Calculations on Al₂Ni [No. 164] with r²SCAN yield an electrical resistivity at 300 K of 6.5 μΩ cm. Calculations on ordered Al₀.₅Ga₀.₅F₃ [No. 148] with PET-OMAD-S (machine-learned potential) yield a VRH shear modulus G of 50.78 GPa, a Young's modulus E in the Hill approximation of 103.3 GPa, a highest phonon frequency at q = 0 for the cell used in the calculation of 662.8 cm^-1, an alloy formation enthalpy from the R-3c parent compounds AlF₃ and GaF₃ of 5.736 meV/atom, a Poisson's ratio νH in the Hill approximation of 0.017 and a polycrystalline longitudinal sound velocity of 5.202 km/s. Calculations on CdO [No. 225] (under biaxial strain of +1.5% in the (111) plane) with SevenNet-0 (machine-learned potential) yield a lowest zone-center optical phonon frequency (negative if imaginary) of 218.4 cm^-1. In the lab, NiS (P63/mmc) shows a = 3.439, c = 5.348 Å (NiAs type, form stable above 485 C) and a density of 5.5 g/cm³ (NiAs type). With GGA-PBEsol, we obtain for NiAs-type NiS an a-axis lattice constant of 3.406 Å, a c-axis lattice parameter of 5.072 Å, a ρ of 5.915 g/cm3 and an average nearest-neighbor distance of 2.340 Å. Calculations on InN (under biaxial strain of +4.5% in the (0001) plane) with GGA-PBE yield a strain energy of 43.62 meV/atom and a mean in-plane normal stress in the tension-positive convention of 8.892 GPa. Calculations on Sn₂CuAg [No. 164] with GGA-PBEsol yield a density of states within about 0.2 eV of the Fermi energy of 0.341 states/eV per atom, an average Fermi velocity of 10.65 10⁵ m/s, a VRH shear modulus G of 29.97 GPa, a Young's modulus E in the Hill approximation of 80.09 GPa, a c11 of 114.9 GPa and a c12 of 72.25 GPa. With MACE-MPA-0 (machine-learned potential), we obtain for AuCuSn2 [P-3m1] (remark: without LO-TO splitting) a highest optical phonon frequency at Γ of 178 cm^-1. Calculations on antifluorite Li₂Te with PBEsol+D3 yield a hole effective mass (harmonic mean over directions) of 0.451 m₀. Calculations on Rh₂AgRu [No. 156] with SevenNet-0 (machine-learned potential) yield a bulk elastic modulus of 216 GPa. Calculations on CuCaS₂ [No. 123] with revPBE yield a formation enthalpy of -0.94 eV atom⁻¹. With PET-OMat-S (machine-learned potential), we obtain for ScZrN₂ [No. 59] (2/2 SL) a VRH shear modulus G of 151.6 GPa, a Young's modulus E in the Hill approximation of 368.1 GPa, a Poisson's ratio νH in the Hill approximation of 0.214, a polycrystalline longitudinal sound velocity of 8.500 km/s, a polycrystalline transverse sound velocity of 5.125 km/s and a Debye temperature ΘD from the average sound velocity of 740.8 K. Measurements on Li3Sb (P63/mmc) find a band gap of 1.0 eV (hexagonal, n-type). Calculations on hexagonal Li₃Sb with GLLB-SC yield a calculated band gap of 1.38 eV.